{"formula": "trigonal WMoN2", "sg": "#164", "case": "+2% (11-20) biaxial strain, out-of-plane dimension fixed", "xc": "PBEsol", "mean nearest-neighbour (NN) spacing [Å]": 2.193, "d_min(W–first shell) [Å]": 2.190, "maximum first-shell W–neighbour separation r_max [Å]": 2.194}